With harmonic transition-state theory on r2SCAN+rVV10//rev-vdW-DF2, we obtain for TiCl4(ads) → TiCl3(ads) + Cl(ads) on TiSi(210) (Si termination, b < c < a setting) (remark: the same calculation in rev-vdW-DF2 missed its lab check on barriers) a base-10 logarithm of the forward reaction rate constant in s⁻¹ at 200 °C of 9.7, a base-10 logarithm of the forward reaction rate constant in s⁻¹ at 300 °C of 10.2, a base-10 logarithm of the forward reaction rate constant in s⁻¹ at 400 °C of 10.6, a log10 of the reverse reaction rate per site in s⁻¹ at unit coverages and 300 °C of 8.2 and a log10 of the fraction of gas-phase collisions with the surface that lead to reaction at 300 °C of 0.0. With HSE06 (partly with r2SCAN force constants) + T-matrix and Boltzmann transport, we obtain for a B_i center in bixbyite In2O3 (#206) (charge +3, no free-carrier scattering, 1e20 defects/cm³) (remark: the same calculation in r2SCAN missed its lab check on dopants that give free carriers; the defect's scattering is probably a little low) a lattice thermal conductivity at 300 K with a boundary scattering length of 20 nm of 3.08 W/mK, a lattice thermal conductivity at 300 K with a boundary scattering length of 100 nm of 4.62 W/mK and a lattice thermal conductivity at 300 K with a boundary scattering length of 1000 nm of 7.40 W/mK. Calculations on the reaction MoOCl4 → MoOCl2* + Cl* + Cl* (in which further bonds part too, opening one of the surface's Si-O bonds) on dried a-SiO2 substrate with strained Si exposed at the surface and free OH at 1.4 groups/nm² (1.45 nm² cell) with r2SCAN+rVV10 (remark: this method missed its lab check on barriers; a lower path may exist; one patch of a glass that a learned potential made; the slab has a lower form) yield an activation barrier relative to the adsorbed state of 0.02 eV and an apparent barrier (transition state vs. separated reactants) of -0.85 eV. With HSE, we obtain for a C vacancy with 3 N in place of 3 Si beside it near the interface of SiO2 on the polar faces of 4H-SiC (3.8 Å into the 4H-SiC from interface 1, the Si face, (0001), of 4H-SiC against SiO2) (remark: one site in one model; a broken-symmetry spin state; this method missed its lab check) an isotropic C-13 hyperfine parameter of the atom with the largest spin population, charge +1 of 229.2 MHz. With ωB97M-V/SMD//B3LYP-D4 with 12 explicit outer waters, we obtain for the aqueous equilibrium [Cu(H2O)6]²⁺ + C2O4²⁻ ⇌ [Cu(C2O4)(H2O)4] + 2 H2O (ligand, in any protonation state: oxalate) (remark: this method missed its lab check; the method's mean absolute error on like measurements is 1.8 log units) a lg K for complex formation at 25 °C of 10.4 and a standard reaction free energy ΔG° at 25 °C of -59.1 kJ mol⁻¹. With r2SCAN+rVV10, we obtain for one Y atom on free-standing 1L 1H-MoS2 with a 21.8°-misoriented 5-7 tilt boundary with S-S bonds (remark: not checked against measurements; assumes that the spin changes freely; leaving the opening costs more) a trans-sheet penetration energy barrier measured from the as-landed position of 1.21 eV. Calculations on the gas-phase reaction BMe2(tBu) → BMe2 + tBu with a collision-limit estimate on ωB97M-V//PBE0-D3(BJ) (remark: not checked against measurements) yield an upper bound on log10(k∞/s⁻¹) at 200 °C of -23.3, an upper bound on log10(k∞/s⁻¹) at 300 °C of -15.7 and an upper bound on log10(k∞/s⁻¹) at 400 °C of -10.4. Calculations on the reaction [C5H14NSi]* + GaMe3 → Me* + [C5H14NSi]GaMe2* (GaMe3 = trimethylgallium) at a full inhibitor layer of (dimethylamino)trimethylsilane (bound by SiMe3(NMe2) → SiC5H14N* + ½ H2; 2.0 per nm²) on clean (110) surface of molybdenum (1.54 nm² cell) with optB88-vdW//r2SCAN+rVV10 (remark: not checked against measurements) yield an E(adsorbed products) − E(separated reactants) of 0.21 eV.